formula  symmetry  system  theory  remark  result
CuAuAgIn  F-43m, no. 216  -  DFT (PBEsol)  -  cell volume per atom 17 A^3/atom
Ti4GaC3 MAX phase  -  +1% biaxial strain in the (0001) plane  PET-OMAD-S (machine-learned potential)  -  E_strain 2.828 meV/atom; direction-averaged in-plane stress σ_ip (positive for tension) 3.839 GPa
ErAlB2O6  R-3, no. 148  -  MGGAC  doubtful  hole effective mass (harmonic mean over directions) 2.312 m_e
Ca2N2Br  C2/c, no. 15  -  PET-MAD-S 1.6 (machine-learned potential)  -  Hill shear modulus 28.63 GPa; VRH Young's modulus 71.49 GPa; VRH Poisson's ratio 0.249; isotropic aggregate V_P 4.991 km/s; polycrystalline shear wave velocity 2.887 km/s; Debye temperature from elastic constants 362.8 K
CdCuZn2O4  P2/m  at 12 GPa  r2SCAN meta-GGA  -  lattice parameter a 5.258 Å; b-axis length 3.039 Å; cell length c 5.270 Å; density 7.666 g cm⁻³; mean NN distance 2.032 Å; d_min(O–first shell) 1.954 Å
K5Co2S4Br  I4mm  -  DFT (PBEsol)  -  cell volume per atom 26 A^3/atom
C6H16I2N2Pd  C2/c, no. 15  at 3 GPa  HSE06 hybrid DFT  -  calculated bandgap 2.7 eV
CdMg7S6Se2  P3m1, no. 156  -  SevenNet-l3i5 (machine-learned potential)  -  C44 14.79 GPa; VRH Poisson's ratio 0.348; isotropic aggregate V_P 5.291 km/s; polycrystalline shear wave velocity 2.551 km/s; Debye temperature from elastic constants 294.3 K